First-principles data

crystal; system; theory; remark; apparent carrier density from the size of the mean Hall coefficient at 295 K [×10²² cm⁻³]; Hall mobility at 295 K per nm of mean free path [cm²/(V s)]
GaTi2N MAX phase; r2SCAN-relaxed structure; r²SCAN + Boltzmann transport with a constant mean free path; this method missed its lab check; 2.04; 2.00